Compound & Symmetry & System & lab value & Theory & Remark & Result \\
\hline
W2Mo3N5 & P-6m2 & +0.8% uniaxial strain along [0001] & - & DFT-PBE & doubtful & total density of states (TDOS) at EF 0.607 states/eV per atom; strain energy Es 0.939 meV per atom \\
rhombohedral ordered Mg0.25Zn0.75O & No. 160 & - & - & DFT-PBEsol & - & mean atomic volume 12 Å3/atom \\
monoclinic Ni5 Pd3 Si8 & No. 8 & - & - & r²SCAN+rVV10 & doubtful: it includes the strain energy of another functional's geometry & formation energy from the elements -0.5 eV per atom \\
rhombohedral As1 P1 Pb1 Sn1 & No. 160 & - & - & PBE+D3(BJ) & - & calculated band-gap energy 0.5 eV \\
Sn1 Te2 Zn1 & - & isolated sheet, under an in-plane biaxial strain of +1.5% & - & LAK & - & calculated direct gap Eg,dir 1.481 eV \\
triclinic ordered Zr0.25Hf0.25Ti0.5O2 & No. 2 & (001)-plane biaxial strain: +2%, cell clamped out of plane & - & DFT-PBE & - & average nearest-neighbor distance ⟨dNN⟩ 2.003 angstrom; smallest first-neighbour distance of titanium 1.980 angstrom; longest Ti bond length in the first coordination shell 2.093 angstrom \\
trigonal C3 Si2 Ti1 & No. 156 & - & - & DFT-r2SCAN & - & formation energy from the elements -0.3 eV per atom \\
zinc-blende InP & - & ε = -1.5% along [110], all other strain components zero & - & DFT-PBEsol & - & strain energy Es 2.170 meV per atom; uniaxial tensile stress (negative in compression) -1.813 GPa \\
HInO2 & Pmn21 & +3% uniaxial strain along [001], other dimensions held & - & DFT-PBEsol & - & average electron effective mass 0.22 m_e \\
cubic N1 Sc1 & No. 225 & lattice parameters set to TiN values & - & PET-OMat-S (machine-learned potential) & - & VRH shear modulus G 233.8 GPa; aggregate Young's modulus Y (VRH) 584.2 GPa; C11 828.6 GPa; C12 167.6 GPa; C44 185.0 GPa; Poisson's ratio from the Hill-averaged bulk and shear moduli 0.249 \\
tetragonal Hf1 S3 Sr1 & No. 99 & - & - & DFT-r2SCAN & - & calculated direct gap Eg,dir 1.671 eV \\
tetragonal Ba1 Ga1 Li1 P2 & No. 119 & - & - & PBE+D3 & - & mean atomic volume 21 Å3/atom \\
tetragonal Mg1 O4 Sn3 & No. 107 & - & - & PBE0@PBE & - & calculated band-gap energy 2.7 eV \\
CsCl-type CsI & Pm-3m & - & band gap 6.2 eV & DFT (LDA) & - & calculated band-gap energy 3.8 eV \\
tetragonal Hf1 S4 V1 & No. 119 & at a pressure of 5 GPa & - & DFT-PBEsol & - & a-axis lattice constant 4.790 angstrom; c lattice constant 9.224 angstrom; density 5.612 g/cm^3; average nearest-neighbor distance ⟨dNN⟩ 2.373 angstrom \\
NiCuAl & I4mm & - & - & RPBE & - & density of states N(E) averaged over approximately EF ± 0.2 eV 0.446 states/eV per atom; mean Fermi speed 6.516 10⁵ m/s \\